DFT results

tetragonal Ga2InLuN4 (space group #82) | r²SCAN+D3(BJ)-ATM | min. optical phonon freq. at Γ (imag. as negative) 135.8 cm^-1 | average high-frequency dielectric constant 6.160 | long-wavelength index of refraction (isotropic average) 2.482 | birefringence (ne − no) -0.037
orthorhombic Cr3Nb (space group #71) | r2SCAN | min. optical phonon freq. at Γ (imag. as negative) 200.2 cm^-1
rhombohedral Sn2VS3Se3 (space group #146), +1.2% isotropic strain within the (0001) plane | r²SCAN+D3(BJ) | min. optical phonon freq. at Γ (imag. as negative) 58.74 cm^-1
trigonal Pt4SnS3Se7 (space group #156) | r²SCAN+rVV10 | min. optical phonon freq. at Γ (imag. as negative) 16.68 cm^-1
trigonal Ta3NaRb2O9 (space group #164) | PBEsol | min. optical phonon freq. at Γ (imag. as negative) -62.24 cm^-1 | average high-frequency dielectric constant 5.557 | long-wavelength index of refraction (isotropic average) 2.357 | birefringence (ne − no) -0.002
cubic WV4Hf (space group #216) | r2SCAN | min. optical phonon freq. at Γ (imag. as negative) 145.7 cm^-1
R-niobium pentoxide, +1.8% [010]/[001] shear strain | r2SCAN | min. optical phonon freq. at Γ (imag. as negative) 125.2 cm^-1 | average high-frequency dielectric constant 4.715 | long-wavelength index of refraction (isotropic average) 2.171; vs expt.: unstrained Nb2O5 (B, C2/c): refractive index = 2.64 (at 632.8 nm)
In2TaNbO8 (space group P2) | r2SCAN | min. optical phonon freq. at Γ (imag. as negative) 114.5 cm^-1 | average high-frequency dielectric constant 4.664 | long-wavelength index of refraction (isotropic average) 2.160
hexagonal GaAgHf (space group #187), with the lattice vectors of HfPdGa | PET-OMAD-S (machine-learned potential) | min. optical phonon freq. at Γ (imag. as negative) 84.63 cm^-1
RhNi2Sn (space group P4/mmm) | MACE-MPA-0 (machine-learned potential) | min. optical phonon freq. at Γ (imag. as negative) 101.1 cm^-1
trigonal Hf2LiN3 (space group #164) | PET-OMAD-S (machine-learned potential) | min. optical phonon freq. at Γ (imag. as negative) 70.61 cm^-1
rhombohedral ordered Mg1.5Zn0.5SiO4 (space group #166) | PBEsol | min. optical phonon freq. at Γ (imag. as negative) 136.6 cm^-1 | average high-frequency dielectric constant 3.346 | average κL at 300 K 13.35 W/m-K | in-plane (⊥ c) lattice thermal conductivity at 300 K 12.76 W/m-K | lattice thermal conductivity κL along c at 300 K 14.55 W/m-K | orientation-averaged phonon thermal conductivity at 300 K for isotopically pure material 13.67 W/m-K
trigonal AlGa2P2Sb (space group #156), 6 GPa | r2SCAN | min. optical phonon freq. at Γ (imag. as negative) 49.46 cm^-1 | average κL at 300 K 24.26 W/m-K | in-plane (⊥ c) lattice thermal conductivity at 300 K 28.66 W/m-K | lattice thermal conductivity κL along c at 300 K 15.48 W/m-K | orientation-averaged phonon thermal conductivity at 300 K for isotopically pure material 24.77 W/m-K
K2Ba2BiSb (space group P-4m2), -2.25% biaxial strain in the (100) plane | r2SCAN | min. optical phonon freq. at Γ (imag. as negative) 29.38 cm^-1 | average high-frequency dielectric constant 5.806 | long-wavelength index of refraction (isotropic average) 2.409
In5PSb4 (space group R3m), +3% biaxial strain in the (0001) plane | r2SCAN | min. optical phonon freq. at Γ (imag. as negative) 27.35 cm^-1
monoclinic Ag3ScAs2O8 (space group #12), 2 GPa | r2SCAN | min. optical phonon freq. at Γ (imag. as negative) -32.36 cm^-1
monoclinic SiO2 (silica) (space group #5), -0.8% isotropic strain within the (010) plane | non-SCC DFTB (tight binding) | min. optical phonon freq. at Γ (imag. as negative) 44.87 cm^-1
orthorhombic Pd2Ta (space group #71), (100) plane strained biaxially by -2.25%, remaining dimensions unchanged | HSE06 | min. optical phonon freq. at Γ (imag. as negative) 135.3 cm^-1
tetragonal ordered Sn0.5Ge0.5As (space group #122), with the lattice vectors of ZnGeAs2 | PBEsol | min. optical phonon freq. at Γ (imag. as negative) -105.0 cm^-1
BaNa2Y (space group P4/mmm) | r2SCAN | min. optical phonon freq. at Γ (imag. as negative) 33.57 cm^-1
trigonal Ti3TeSe5 (space group #157) | r²SCAN+D3(BJ) | min. optical phonon freq. at Γ (imag. as negative) 95.04 cm^-1
Ta4CO (space group C2/m) | r2SCAN | min. optical phonon freq. at Γ (imag. as negative) 16.82 cm^-1
tetragonal Al3P2As (space group #119), (001) plane strained biaxially by +1.5%, remaining dimensions unchanged | r2SCAN | min. optical phonon freq. at Γ (imag. as negative) 120.4 cm^-1
BaLaIr2Ge6 (space group Amm2) | MACE-MPA-0 (machine-learned potential) | min. optical phonon freq. at Γ (imag. as negative) 67.02 cm^-1